Calculated properties

Q: What does r2SCAN on HSE06 geometries give for a scandium-for-zirconium substitution adjacent to a vacancy on the oxygen sublattice in monoclinic zirconium(IV) oxide (charge 0, spin 1/2, on the O site with 3 Zr at a mean 2.09 Å, about C1 symmetry, nucleus: Zr with 6 O at 2.04 to 2.26 Å, with the most spin) (remark: hardly checked against measurements for such a metal; the orbital term is left out, and may be large; the isotropic part lacks core polarization; in a test radical the isotropic part was over 25% off the all-electron value)?
A: The ⁹¹Zr anisotropic hyperfine coupling constant b (A∥ = a + 2b) is -14.2 MHz.